[HSE06] monoclinic Ca5Ge2N6 (C2/c, monoclinic): computed band gap = 3.24 eV
[r2SCAN] YAgSe2 (P212121), (001) surface: surface energy = 0.51 J/m²
[r2SCAN] La3Rh2 (R-3), (11-20) surface: work function = 2.53 eV
[r2SCAN+rVV10, without spin-orbit coupling, at 300 K] tetragonal magnesium indium telluride (I-4, tetragonal): density-of-states mass of the electrons = 0.20 mₑ, density-of-states mass of the holes = 1.93 mₑ
[r2SCAN+rVV10] trigonal MgGeTeO6 (P312, trigonal): volume = 10.7 Å³ per atom
[r2SCAN] orthorhombic Nb3N (Pnma, orthorhombic), oxygen interstitial: binding energy of one added O atom = 3.07 eV, volume that one added O atom takes up = 7.8 Å³, change of the cell's net moment with one O atom added = 0.00 μB
[r2SCAN+rVV10] monoclinic Ti2V2C3 (C2/m, monoclinic): formation energy = -0.84 eV per atom
[r2SCAN] beta-gallium(III) selenide, iron interstitial: volume that one added Fe atom takes up = 22.6 Å³, change of the cell's net moment with one Fe atom added = 2.88 μB
[PBEsol] orthorhombic LuPt2Si (Pnma, orthorhombic): density = 14.89 g/cm³, energy above competing phases = -16 meV/atom, states at Fermi level = 0.35 per eV per atom
[G0W0 with spin-orbit coupling] tetragonal AgZn2AlTe4 (I-42m, tetragonal): computed band gap = 2.12 eV
[r2SCAN] monoclinic Zr5O2N (C2/c, monoclinic), beryllium interstitial: binding energy of one added Be atom = -1.37 eV, volume that one added Be atom takes up = 8.5 Å³, change of the cell's net moment with one Be atom added = 0.00 μB
[r2SCAN] monoclinic Nb10C7 (C2/m, monoclinic), (1 3 1) surface: work function = 3.47 eV
[r2SCAN] tetragonal molybdenum pentoxide (I-4, tetragonal), (1 2 0) surface: surface energy = 0.80 J/m²
[r2SCAN] Co3Ir (Pm-3m): formation energy = 0.02 eV per atom
[r2SCANh] trigonal Ca7Ti8SnTe8O48 (P312, trigonal): computed band gap = 2.13 eV
[r2SCAN] MgIrSi (Pnma): density = 8.81 g/cm³, energy above competing phases = -72 meV/atom, cohesive energy = 5.26 eV/atom, states at Fermi level = 0.35 per eV per atom
[r2SCAN] tetragonal thorium germanate (I4_1/a, tetragonal), (0 0 1) surface: ionization potential = 7.02 eV
[r2SCAN] eta-MgZn2 (P63/mmc), (10-11) surface: surface energy = 1.03 J/m²
[r2SCAN] orthorhombic Nb5Al (Cmmm, orthorhombic): volume = 17.6 Å³ per atom
[r2SCAN] tetragonal TaPt2Be (P4/mmm, tetragonal): shear modulus = 121 GPa, Young's modulus = 312 GPa
[HSE06] rhombohedral TiGeO3 (R-3, rhombohedral): computed least direct gap = 2.50 eV
[r2SCAN] triclinic Ag24CrSb7O32 (P1, triclinic): density = 7.54 g/cm³, energy above competing phases = 26 meV/atom, cohesive energy = 3.61 eV/atom
[HSE06] tetragonal LiBa16Ag7Sc8O32 (I4/mmm, tetragonal): computed band gap = 3.22 eV
[HSE06] tetragonal Sr2OS (P4/nmm, tetragonal): computed band gap = 3.75 eV